Computed values

## NaAlSiSe4 [#82]
PBEsol results
ΔEf: -0.8 eV/atom

## Cs3SO4F [#215]
SevenNet-l3i5 (machine-learned potential) results
ΔEf: -2.0 eV/atom

## Ta-Pd-Al compound TaPd6Al [#123]
PET-OMat-S (machine-learned potential) results
ΔEf: -0.6 eV/atom

## Lu4PAsBiSb [#10]
r2SCAN results
ΔEf: -1.4 eV/atom

## In-Sn compound InSn2 [#139]
rMS-RPBEl results
remark: doubtful: it includes the strain energy of another functional's geometry
ΔEf: 0.0 eV/atom

## NiSn [Cmcm]
RPA@r2SCAN results
remark: doubtful: it includes the strain energy of another functional's geometry
ΔEf: -0.2 eV/atom
measured: NiSn (phase not stated): formation enthalpy -62.7 kJ/mol (298 K)

## LiYAg2P2 (lithium yttrium silver phosphide) [#164]
PBEsol results
ΔEf: -0.7 eV/atom

## Lu4N3 (lutetium nitride) [#139]
optB88-vdW results
remark: doubtful: it includes the strain energy of another functional's geometry
ΔEf: -1.8 eV/atom